formula; case; method; remark; result
clean Rh(111); "C atom (in C8H13Pt; bonded to 3 C and Pt) of the adsorbed product of the step Pt(MeCp)Me3 → Pt(MeCp)Me2* + Me*, adsorbate coverage of 1.01 per nm²"; RPBE ΔSCF on r2SCAN+rVV10 geometries; "its lab check passed, but had no case like this; the product may have lower forms; a charge-transfer final state, so the main line may lie higher"; core-level C 1s binding energy (from the Fermi level, calibrated to one measured line) 283.96 eV
fluorinated monoclinic HfO2(-111), with 18.3 F per nm²; "C atom (bonded to H, 2 C and Mg; C-C 1.39 to 1.49 Å, C-Mg 2.28 Å) of intact adsorbed MgCp2, coverage 0.76 per nm²"; HSE06 ΔSCF on r2SCAN+rVV10 geometries; "its lab check passed, but had no case like this; the surface is metastable, as it has a lower form; partly dissociated, with a bond stretched by over 18%; a bond of the surface opens"; core-level C 1s binding energy (from the vacuum level of the adsorbate-free surface, calibrated to one measured line) 291.13 eV
SiO2 on Si0.5Ge0.5(001) strained to Si; Si dangling bond (backed by two Si and one Ge, a model of the Pb1 centre) near the interface, 1.0 Å into the Si0.5Ge0.5 from interface 1, total charge 0, reaction: Si• + H2O → Si-OH + H; LC-ωPBE; "one path at one site in one model; the bonds that change differ from those named; the released atom ends up bonded, not free; an end point may not be fully relaxed; the products have a lower arrangement; the end differs between HSE06 and r2SCAN; not checked against measurements"; "reverse barrier 1.35 eV; reaction energy (final less initial state) 0.48 eV"
GaN(10-10), with one NH2 on each top Ga and one H on each top N; "band of the rock of CH3 bonded to Si (the 3rd highest in wavenumber of 3 such; one mode per cell) at the reacting site after the step N-H* + SiMe3(NMe2) → N-SiMe3* + HNMe2, 1.0 nm² cell"; DFT (PBEsol); "not checked against measurements; another conformer than in r2SCAN+rVV10; the product may have lower forms"; infrared intensity (per cell, field normal to the surface) 0.0 km/mol
ZrO2(001) (monoclinic, hydroxylated, bridging OH at 7.5 nm⁻²); "surface O atom (bonded to 2 Zr, and to Al of the adsorbate; accepting an H bond from O; 0.2 Å below the adsorbate-free surface's top heavy atom) beside the adsorbed product of the step O-H* + AlEt3 → O-AlEt2* + C2H6, adsorbate coverage of 0.93 per nm²"; HSE06 ΔSCF on r2SCAN+rVV10 geometries; "its lab check passed, but had no case like this; the product may have lower forms"; "core-level O 1s binding energy (from the vacuum level of the adsorbate-free surface, calibrated to one measured line) 535.24 eV; core-level O 1s binding-energy shift (relative to the substrate's own line) 0.19 eV"
non-crystalline In–Ga–Zn oxide with [In]:[Ga]:[Zn] = 1:3:2; "O atom (bonded to 2 Ga and 1 Zn; 3.55 Å from the defect) at interstitial H (charge +1; as a hydroxyl; nearest metals Ga at 2.4 Å, Zn at 2.6 Å, Ga at 2.7 Å, Ga at 2.9 Å and Zn at 3.0 Å)"; LAK on r2SCAN geometries; "such values missed their lab check; a learned potential made the glass"; quadrupole coupling C_Q of ¹⁷O 5.29 MHz
non-crystalline In–Ga–Zn oxide with [In]:[Ga]:[Zn] = 2:1:2; Ga atom (bonded to 4 O at 1.80 to 1.89 Å) (the highest in coupling of 3 such), undefected host, quenched structure no. 6; LAK on r2SCAN geometries; "such values missed their lab check; a learned potential made the glass"; quadrupole coupling C_Q of ⁷¹Ga 18.0 MHz
β-Si3N4(0001) with 6.0 NH2 and 6.0 NH per nm²; reaction N-H* + Al(OMe)3 → N-Al(OMe)2* + MeOH (first ligand exchange), 1.50 nm² cell; rev-vdW-DF2//r2SCAN+rVV10; not checked against measurements; "adsorption energy before reaction (negative if bound) -1.92 eV; reaction energy (from the separated reactants to the separated products) -0.64 eV; reaction energy (from the separated reactants to the separated products, at the best site found) -1.14 eV; reaction energy (from the separated reactants to the adsorbed products, before desorption) -1.10 eV; desorption energy of the gaseous product 0.46 eV"
amorphous In-Zn mixed oxide with a molar In-to-Zn ratio of 2:1; "O atom (bonded to 3 In and 1 Zn; 3.81 Å from the defect) at an O vacancy holding two H (charge 0; as two H on metals; the missing O was bonded to 4 In; nearest metals In at 1.7 Å, In at 2.4 Å, In at 2.4 Å, In at 2.8 Å and Zn at 3.7 Å)"; LAK on r2SCAN geometries; "such values missed their lab check; a learned potential made the glass; includes a lasting rearrangement of the glass"; quadrupole coupling C_Q of ¹⁷O 1.94 MHz
iodine loss from adsorbed SiH2I2 (SiH2I2* → SiH2I* + I*) on the Si-terminated C54-TiSi2(111) slab carrying 10.3 preadsorbed CH3/nm²; periodic surface cell of 1.36 square nanometres; RPBE//rev-vdW-DF2; "the layer has a lower arrangement that the search missed; the surface itself rearranges; counts from the reactant's rearranged layer; may include a further rebuilding of the surface; the barrier may be too low, as DFT didn't follow the whole path"; energy of the transition state relative to the gas-phase reactant 2.18 eV
amorphous Ga-Zn oxide (Ga:Zn = 1:5); "O atom (bonded to 4 Zn; 3.18 Å from the defect) at interstitial H (charge -1; as H on metal; nearest metals Zn at 1.8 Å, Zn at 1.8 Å, Zn at 2.6 Å, Zn at 2.8 Å and Zn at 2.8 Å)"; DFT (r2SCAN); "such values missed their lab check; a learned potential made the glass; usually not the lowest form at this charge"; "quadrupole coupling C_Q of ¹⁷O 2.20 MHz; field-gradient asymmetry η 0.70"
decomposition of adsorbed Ir(CH2CHCH2)(CO)3 to adsorbed Ir(CH2CHCH2)(CO)2 and adsorbed CO on Ir(111) with 7.4 preadsorbed O atoms per nm²; periodic surface cell of 1.61 square nanometres; r2SCAN+rVV10//rev-vdW-DF2; "the same calculation in rev-vdW-DF2 missed its lab check on clean surfaces' barriers; the clean surface's value is doubtful"; energy of the transition state less that on the clean surface, both relative to the gas 1.33 eV